## La3Ni4Zn4 [Immm]
r2SCAN results
remark: metallic, and in good metals electrons carry most of the heat
bulk-to-shear modulus ratio: 5.71
longitudinal wave velocity: 3.62 km/s
transverse acoustic velocity: 1.36 km/s
Debye sound velocity v_D: 1.55 km/s
θ_Debye: 175 K
theoretical minimum κ_L: 0.51 W/m·K

## iron chromite (FeCr2O4) [I41/amd]
r2SCAN+U results
bulk-to-shear modulus ratio: 2.70
longitudinal wave velocity: 7.58 km/s
transverse acoustic velocity: 3.78 km/s
Debye sound velocity v_D: 4.24 km/s
θ_Debye: 575 K
theoretical minimum κ_L: 1.7 W/m·K
experiment: FeCr2O4 (Fd-3m): longitudinal speed of sound = 8.65 km/s (298 K); FeCr2O4 (chromite, Fd-3m): Debye temperature = 695 K (from elastic constants)

## Pd9Zn2Bi [P4/mmm]
r2SCAN results
remark: metallic, and in good metals electrons carry most of the heat
bulk-to-shear modulus ratio: 4.34
longitudinal wave velocity: 4.23 km/s
transverse acoustic velocity: 1.78 km/s
Debye sound velocity v_D: 2.01 km/s
θ_Debye: 240 K
theoretical minimum κ_L: 0.70 W/m·K

## MgZn4Ge [F-43m]
r2SCAN results
remark: metallic, and in good metals electrons carry most of the heat
bulk-to-shear modulus ratio: 6.55
longitudinal wave velocity: 3.85 km/s
transverse acoustic velocity: 1.37 km/s
Debye sound velocity v_D: 1.56 km/s
θ_Debye: 183 K
theoretical minimum κ_L: 0.57 W/m·K